Calculated properties

## WMoCl6 (P-31m)
r²SCAN+U+rVV10 results
magnetic moment per atom: 0.00 μ_B/atom

## Na2Ba2SnO5 (P-4m2)
r²SCAN results
magnetic moment per atom: 0.00 μ_B/atom